Simulation summary

Within HISS, the neutral S_{Se} defect in Cd₂Zn₂S₃Se in R3m, No. 160 (32 atoms/cell) is found to have a computed widest gap in the density of states around EF of 2.700 eV and a computed occupied-unoccupied gap of 2.700 eV.
LaCsSTe in R3m, No. 160 was studied in r²SCAN+D4, where its computed bandgap equals 1.96 eV.
The Mo_{Si} defect in K2NiF4-type calcium orthosilicate (1/5 substitution) was studied in HSE06 (remark: doubtful: it includes the strain energy of another functional's geometry), where its substitution energy E_sub equals 3.71 eV.
Within PBEsol, the (010) surface of Ti4TaMn in C2/m (4.4 Å film) is found to have an average DOS within approximately ±0.2 eV of the Fermi level of 1.547 states/eV per atom.
Within SOGGA11, MnFePt₂Ni₁₂ in P4/mmm, No. 123 is found to have an average DOS within approximately ±0.4 eV of the Fermi level of 1.450 states/eV per atom and a highest spin moment of any atom of 3.006 μ_B.
PdAgSb₄ in P4/mmm, No. 123 was studied in r²SCAN, where its atomic volume equals 25.3 A^3/atom.
Within HSE06, the (010) face of MnZnF₄ in P2₁/c, No. 14 (9.6-Å-thick slab) (remark: not the ground state) is found to have an E_vac − E_CBM of 3.84 eV.
The (100) face of Ir₂CoNi in I4̄m2, No. 119 (7.2-Å-thick slab) was studied in MACE-MPA-0 (machine-learned potential), where its surface energy σ equals 2.51 J m-2.
Experiment gives CoFe (Pm-3m) an ordered moment of 2.9 μB (for Fe). CoFe in Cmme, No. 67 was studied in LDA, where its average DOS within approximately ±0.2 eV of the Fermi level equals 1.294 states/eV per atom, its average Fermi velocity equals 2.514 10⁵ m/s, its spin polarization around the Fermi energy equals -50.66 % and its highest spin moment of any atom equals 2.320 μ_B.
The Ge_{In} defect in Mg₂NbRh₄In in P4/mmm, No. 123 (1/4 substitution) was studied in r²SCAN, where its average DOS within approximately ±0.4 eV of the Fermi level equals 0.359 states/eV per atom.
Within MS1, LaRhSn₂ in R3̄m, No. 166 is found to have an average DOS within approximately ±0.4 eV of the Fermi level of 0.507 states/eV per atom.
Within SG4, the (112̄0) face of Nb₃V₄Sn₂ in P3̄m1, No. 164 (9.0-Å-thick slab) is found to have an average DOS within approximately ±0.2 eV of the Fermi level of 1.208 states/eV per atom.
The Y_{Au} defect in delta-AuSn in P6₃/mmc, No. 194 (1/16 substitution) was studied in r²SCAN+SOC, where its average DOS within approximately ±0.4 eV of the Fermi level equals 0.372 states/eV per atom.
Within PET-OMAD-S (machine-learned potential), CaZrP₂ in R3m, No. 160 (remark: without LO-TO splitting) is found to have a highest phonon wavenumber at q = 0 (without LO–TO splitting) of 329 cm^-1.
Within r²SCAN, the neutral Vac_{N} defect (site 4 of 4) in Sc₅Ga₂N₇ in C2/m, No. 12 (vs. pure elements, 42 atoms/cell) is found to have a formation enthalpy of 3.20 eV.
In substituting for Al in Ga3AlP4 in I212121 (1 in 4) was studied in PBEsol+D3 (remark: doubtful: it includes the strain energy of another functional's geometry), where its substitution energy E_sub equals 0.82 eV.